Simulation summary

According to r²SCAN, La₅MgAg₄ in P4/mmm, no. 123 has a mean Bader basin volume (La) of 26.5 Å³, a mean Bader basin volume (Mg) of 28.1 Å³ and a mean Bader basin volume (Ag) of 31.1 Å³.
At the r2SCAN+rVV10 shifted to the HSE06 gap level, Ag₃NbTe₂Se₂ in Cmm2, no. 35 shows a refractive index at 589 nm (along a) of 3.31, a refractive index at 589 nm (along b) of 3.07 and a refractive index at 589 nm (along c) of 3.10.
At the HSE06 level, AcCoPaO5 in C2/c shows a sizes of the largest moments within atomic spheres (Co) of 2.50 μB.
According to r²SCAN, La₂MgPdO₆ in P2₁/c, no. 14 has an elastic constant (C44) of 80.1 GPa, an elastic constant (C55) of 73.7 GPa, an elastic constant (C66) of 90.3 GPa, an elastic constant (C15) of -7.6 GPa, an elastic constant (C25) of -4.5 GPa and an elastic constant (C35) of 6.4 GPa.
According to r²SCAN, SmTbCF₂ in P3m1, no. 156 has an electron effective mass of 0.56 m_e.
At the r²SCAN level, Mg₃Rh₂CuIn₃ in P-62m, no. 189 shows an interband ε2 (3 eV) of 11 and an interband ε2 (5 eV) of 4.9.
According to r2SCAN+rVV10, Ba2MgAsP in Cmc21 has a nearest neighbours (Mg–As) of 2.69 Å, a nearest neighbours (Mg–P) of 2.75 Å and a nearest neighbours (Ba–As) of 3.17 Å.
At the r²SCAN level, YIr2P2 in P4/nmm shows a calculated band gap of 0.00 eV.